Simulation summary

Q: What does r2SCAN+rVV10 give for a full inhibitor layer of trimethoxy(propyl)silane (bound by Si(nPr)(OMe)3 → SiC5H13O2* + CH2O* + ½ H2) on bare Mo(110) surface (1.54 nm² periodic slab, molecular surface concentration 2.0 nm⁻²) (remark: this method missed its lab check on layers' densities and losses; the first product reacted further)?
A: The mean reaction energy, ΔE_rxn, per molecule is -2.32 eV and the reaction energy for returning the most weakly bound molecule to the layer is -2.15 eV.